Rh4SbSn3Sr2 (space group P-4m2, #115) by r2SCAN -> DOS within ~0.4 eV of EF 0.533 states/eV per atom